initially bare Cu(111), then modified (added H: 27.3 per nm²), recoil ejection of Cu from the surface, kick along the outward normal to the Cu atom, which has 9 Cu-Cu and 4 Cu-H bonds to the surface and lies 0.98 Å below the highest atom, 0.66 nm² cell at 0 K, one trajectory after a recoil of 6.027 eV / r2SCAN molecular dynamics (remark: may be off, as the trajectory didn't conserve energy well) / angle between the CuH velocity and the surface normal at the moment of escape: 30 degrees / E_trans,∥(CuH) on clearing the surface: 0.19 eV / rotation-vibration kinetic energy of the CuH fragment as it breaks free of the surface: 0.07 eV / lattice kinetic energy as the departing CuH clears the slab: 0.87 eV / largest displacement of any substrate atom when the CuH fragment breaks free of the surface: 2.01 Å